{"formula": "amorphous Al2O3 with 7.2 OH groups/nm²", "case": "F atom (in F2S; bonded to S; one of 2 alike) of reacted SF4 (split into F2OS (with O from the slab, with no bond to the surface), HF (with H from the slab, with no bond to the surface) and F (on Al)), areal coverage of 0.90 per square nanometer", "xc": "PBEsol ΔSCF on r2SCAN+rVV10 geometries", "remark": "not checked against measurements; one small patch, and a learned potential made the glass; the surface is metastable, as it has a lower form; other products may be lower", "core-level F 1s binding-energy shift (relative to F bonded to S in gaseous SF4, a mean over 4 such atoms) [eV]": -1.92}
{"formula": "monoclinic HfO2", "sg": "P21/c, monoclinic", "case": "Te at the O position, +2 charge state, on the oxygen site with 3 hafnium neighbors between 2.04 and 2.14 Å", "xc": "r²SCAN", "remark": "such values missed their lab check, which had only other elements; the frozen core may make Hf's shifts 10 to 20% too large", "initial-state Hf 4f binding-energy shift from the perfect crystal (one atom 2.4 Å from the defect's centre) [eV]": 0.36, "initial-state Hf 4f binding-energy shift from the perfect crystal (one atom 2.5 Å from the defect's centre) [eV]": 0.54, "initial-state Hf 4f binding-energy shift from the perfect crystal (one atom 2.7 Å from the defect's centre) [eV]": 0.70, "initial-state Hf 4f binding-energy shift from the perfect crystal (one atom 3.3 Å from the defect's centre) [eV]": 0.47}
{"formula": "fifth transition state in the aqueous cleavage of the Zr-O bond of Zr(OH)3-OZr(OH)3 (a cluster model of ZrO2) by H3PO4", "case": "no further explicit waters, etchant at 1 mol/L, a path on which the metal first binds the new group; at this point: Zr-O breaks", "xc": "ωB97M-V/SMD//B3LYP-D4", "Zr-O Wiberg bond order (bond to the leaving group)": 0.07, "intrinsic atomic orbital charge on the central Zr [e]": 1.80, "intrinsic atomic orbital charge on the leaving O [e]": -0.81}
{"formula": "Al at the Σ3 (111)[1-10] symmetric tilt grain boundary in bcc W", "case": "substituting for W, 1.44 solute atoms per nm²", "xc": "PBEsol with spin–orbit coupling + Landauer transport", "remark": "the same calculation in r2SCAN missed its lab check on pure metals' clean boundaries; the functionals differ widely on the added resistance; may not be converged", "specific resistance added to the clean boundary's [fΩ m²]": 0.14, "specific resistance [fΩ m²]": 1.58, "mean electron reflection probability [%]": 55.5, "Landauer conductance per area [×10¹⁵ S/m²]": 0.3517}
{"formula": "4H-SiC", "case": "F at the C position paired with interstitial F, at the k site of C, total magnetic moment 1 μ_B for q = +1 and 0 μ_B for q = 0", "xc": "r²SCAN", "remark": "such energies were too low in their lab check", "vertical emission energy if radiative (electron capture at charge +1) [eV]": 0.21, "vertical photoionization energy (electron release from charge 0) [eV]": 0.49, "vertical emission energy if radiative (hole capture at charge 0) [eV]": 2.12, "vertical photoionization energy (hole release from charge +1) [eV]": 2.39}
{"formula": "HfZrO4", "sg": "Pc", "case": "Sc on Hf's site next to Sc on Hf's site, polar orthorhombic phase, Hf and Zr in alternate (001) planes, charge 0", "xc": "r²SCAN", "remark": "such values missed their lab check", "initial-state O 1s binding-energy shift from the perfect crystal (mean over 2 atoms 4.0 Å from the defect's centre, the higher in value of 2 sorts there) [eV]": -0.10, "initial-state O 1s binding-energy shift from the perfect crystal (one atom 4.1 Å from the defect's centre) [eV]": 0.22}
{"formula": "amorphous In-Ga oxide (In:Ga = 1:1)", "case": "O atom (bonded to 2 In and 1 Ga at 1.86 to 2.20 Å), defect-free, quenched sample 7", "xc": "LAK on r2SCAN geometries", "remark": "such values missed their lab check; a learned potential made the glass", "quadrupole coupling C_Q of ¹⁷O [MHz]": 4.94}
{"formula": "C", "sg": "Fd-3m", "case": "Ni on C's site, charge -1, spin 3/2, about Td symmetry, nucleus: Ni with 4 C at 1.77 Å, part of the defect and with the most spin", "xc": "PBEsol on HSE06 geometries", "remark": "transition-metal guests' couplings missed their lab check; the orbital term is left out, and may be large", "axial ⁶¹Ni hyperfine coupling b (A∥ = a + 2b) [MHz]": 0.00}
{"formula": "GaN(10-10) with one NH2 on each top Ga and one H on each top N, with adsorbed OH", "case": "associative (non-dissociative) adsorption at 1.01 nm⁻²", "xc": "r2SCAN+rVV10", "remark": "at best metastable, as a reacted form is lower in r2SCAN+rVV10", "net Bader charge on the adsorbate [e]": -0.76, "vacuum level shift on adsorption [eV]": -0.03, "magnitude of the adsorbate's Hirshfeld spin moment [μB]": 0.00}
{"formula": "amorphous indium zinc oxide with an atomic In:Zn ratio of 1:3", "case": "Zn atom (bonded to 4 O; 3.94 Å from the defect) at an O vacancy with one H 4.1 Å away (charge -1; as H on metal; the missing O was bonded to 1 In and 3 Zn; the metals nearest to the vacant site are In at 1.4 Å, Zn at 1.8 Å, Zn at 2.1 Å, Zn at 2.7 Å and Zn at 3.3 Å)", "xc": "r²SCAN", "remark": "such values missed their lab check; a learned potential made the glass; it may ionize in a larger cell; metals trap two of the electrons, and in HSE06 such forms are almost never as stable as charge +1", "quadrupole coupling C_Q of ⁶⁷Zn [MHz]": 16.2, "field-gradient asymmetry η": 0.40}
{"formula": "dried amorphous SiO2, with strained, exposed Si and 1.4 free OH per nm²", "case": "C atom (in C3H8N; bonded to 2 H, N and C; one of 2 alike) of reacted Hf(NEtMe)4 (split into C6H16HfN2 (on O and Si) and 2 × C3H8N (on Si)), coverage 0.69 per nm²", "xc": "HSE06 ΔSCF on r2SCAN+rVV10 geometries", "remark": "not checked against measurements; one small patch, and a learned potential made the glass; the surface is metastable, as it has a lower form; other products may be lower", "core-level C 1s binding-energy shift (relative to C bonded to 2 H, N and C in gaseous Hf(NEtMe)4) [eV]": 0.29}
{"formula": "bare Ru(0001)", "case": "one impact of a neutral 35 eV Ar atom, incident along the normal, aimed at a point 0.1 Å from the highest Ru atom, on a line that passes 0.10 Å from Ru at the top and 1.48 Å from Ru 2.0 Å below the top, slab at 0 K", "xc": "RPBE on r2SCAN geometries", "remark": "not checked against measurements; not converged with the k-mesh; one trajectory, not a mean", "lasting energy change (of the relaxed slab and whatever left it, at rest, over the untouched slab and the free projectile) [eV]": 2.55}
{"formula": "hydroxylated bixbyite Y2O3(111), with 3.1 bridging OH per nm²", "case": "etch step HBr(g) → Br (on 1 Y) + H (on 1 O) (HBr splitting its H-Br bond, starting over Y and O), periodic surface cell, 1.94 nm² in area", "xc": "r2SCAN+rVV10", "zero-point correction to the reaction energy (from the separated reactants to the product) [eV]": 0.15}
{"formula": "clean (110)-oriented InP surface", "case": "reaction Mg(C5H5)2(g) → MgC5H5* + C5H5* (dissociative adsorption; MgC5H5 goes to the In atom and C5H5 to the P atom) at two top atoms that face each other across a trough (bare In and bare P), slab model with a 1.47 nm² lateral cell", "xc": "ωB97M-V//r2SCAN+rVV10", "remark": "r2SCAN+rVV10 missed its lab check on barriers; a lower path may exist", "activation barrier (from an intermediate) [eV]": 1.73, "transition-state energy (relative to the separated reactants) [eV]": 0.47, "reverse barrier (from an intermediate) [eV]": 0.32, "overall barrier (largest rise from any state to a later one) [eV]": 1.73}
{"formula": "Nb7B4C4", "sg": "Immm, orthorhombic", "case": "r2SCAN-relaxed structure, a < b < c", "xc": "r2SCAN with spin–orbit coupling + Boltzmann transport with a constant mean free path", "remark": "the same calculation in r2SCAN missed its lab check; so anisotropic that a polycrystal's value can lie far from the mean", "ordinary weak-field Hall coefficient at 295 K (negative if electron-like) (field along a) [×10⁻¹⁰ m³/C]": -6.27, "ordinary weak-field Hall coefficient at 295 K (negative if electron-like) (field along b) [×10⁻¹⁰ m³/C]": -7.21, "ordinary weak-field Hall coefficient at 295 K (negative if electron-like) (field along c) [×10⁻¹⁰ m³/C]": -2.75, "ordinary weak-field Hall coefficient at 295 K (negative if electron-like) (averaged over directions) [×10⁻¹⁰ m³/C]": -5.41}
{"formula": "one sulfur atom introduced into the amorphous Ti35Al15N50 structure", "case": "in one cell, at the most stable site, with nearby atoms Ti 2.35, Ti 2.39, Ti 2.45, Ti 2.50, Al 2.54, Ti 2.60 Å away, without zero-point energy", "xc": "r²SCAN", "remark": "not checked against measurements; a site's energy may be too low, if the glass itself settled; a most stable site has a host atom moved to another place, and a lower one may have been missed; a learned potential made the glass", "solution energy at the most stable site (per atom, from triplet S2 gas) [eV]": -3.22}
{"formula": "amorphous In-Ga-Zn oxide (In:Ga:Zn = 2:1:3)", "case": "O atom (bonded to 1 In and 2 Zn; 3.35 Å from the defect) at an O vacancy (charge 0; the missing O was bonded to 3 In; nearest metals In at 1.9 Å, In at 2.0 Å, In at 2.6 Å, Ga at 2.7 Å and Ga at 3.2 Å)", "xc": "LAK on r2SCAN geometries", "remark": "such values missed their lab check; a learned potential made the glass", "quadrupole coupling C_Q of ¹⁷O [MHz]": 3.64}
{"formula": "Si4O5N2 on Si(001)", "case": "Si atom (bonded to 1 H at 1.48 Å, 1 N at 1.71 Å and 2 Si at 2.32 to 2.33 Å; bonded to the added H; 1.3 Å into the Si from the interface) at interstitial H (charge +1; 0.1 Å into the Si from the interface) in a stack", "xc": "HSE06", "remark": "one small model of the interface; includes a wider rearrangement of the stack; atoms move off their sites", "intrinsic-atomic-orbital (IAO) charge of Si (ground state) [e]": 0.58}
{"formula": "the reaction cyclo[C(CH2O)CHCHCHCH]* → cyclo[C(CH2)CHCHCHCH]* + O* on Ir(100)", "xc": "harmonic transition-state theory on RPBE//rev-vdW-DF2", "remark": "the barrier may be too low, as DFT didn't follow the whole path", "log10 of the forward rate constant in s⁻¹ (200 °C)": 5.5, "log10 of the forward rate constant in s⁻¹ (300 °C)": 6.9, "log10 of the forward rate constant in s⁻¹ (400 °C)": 7.9, "log10 of the backward rate constant in s⁻¹ (300 °C, per site at unit coverages)": 3.4}
{"formula": "Co substituting for Al at the Σ5 (310)[001] symmetric tilt grain boundary in CsCl-type RhAl", "case": "most stable site, one solute atom per 0.84 nm²", "xc": "r²SCAN", "shortest Co-Al distance from the solute [Å]": 2.37, "shortest Co-Rh distance from the solute [Å]": 2.56, "Hirshfeld magnetic moment of the Co solute [μB]": 1.94, "Voronoi volume of the Co solute [Å³]": 14.4}
{"formula": "a-HfO2 on monolayer WSe2", "case": "W atom (bonded to 5 Se at 2.48 to 2.53 Å and 1 W at 3.14 Å; 2.6 Å from the defect's centre; 3.1 Å into the monolayer WSe2 from the other interface) at a Se vacancy (charge -2; 1.6 Å into the monolayer WSe2 from the interface) in a stack", "xc": "r2SCAN ΔSCF on HSE06+D3(BJ) geometries", "remark": "atoms' shifts narrowly missed their lab check; one small model of the interface", "core-level W 4f binding-energy shift (relative to the mean line inside the monolayer WSe2 without the defect) [eV]": -1.32}
{"formula": "the gas-phase silylation Pt(CH3)2(cod) + Si2Cl6 → Pt(SiCl3)(CH3)(cod) + SiCl3CH3", "case": "cod: 1,5-cyclooctadiene", "xc": "ωB97M-V//ωB97X-D3(BJ)", "remark": "not checked against measurements; part of the path wasn't followed, so the barrier may be higher", "transition-state enthalpy at 298 K (relative to the separated reactants, singlet path, step 2 of 2) [kJ/mol]": -44.2}
{"formula": "Si2N2O in the amorphous state", "case": "reaction Si-O + H2S → Si-SH + H-O of one molecule with one Si-O bond, one representative site, d(Si–O) = 1.64 Å, ∠Si–O–Si = 114°, attacked Si bound to 1 O + 3 N, leaving O to 2 Si", "xc": "rev-vdW-DF2 on r2SCAN+rVV10 geometries", "remark": "barely checked against measurements; a learned potential made the glass; probably about 0.2 eV too low, to judge by coupled cluster on molecules; the highest of 2 saddles; the attacked bond doesn't fully break", "transition-state energy (relative to the free gas and the empty glass) [eV]": 3.46}
{"formula": "gaseous MoPhCl5", "case": "name: pentachloro(phenyl)molybdenum", "xc": "G0W0@ωB97X-D3(BJ)//ωB97X-D3(BJ)", "remark": "not checked against measurements", "binding energy of occupied level 1 (counted from the highest, with levels of like energy grouped) [eV]": 9.3, "binding energy of occupied level 2 (counted from the highest, with levels of like energy grouped) [eV]": 9.7, "binding energy of occupied level 3 (counted from the highest, with levels of like energy grouped) [eV]": 10.2, "binding energy of occupied level 4 (counted from the highest, with levels of like energy grouped) [eV]": 10.5, "binding energy of occupied level 5 (counted from the highest, with levels of like energy grouped) [eV]": 10.9, "binding energy of occupied level 6 (counted from the highest, with levels of like energy grouped) [eV]": 11.1}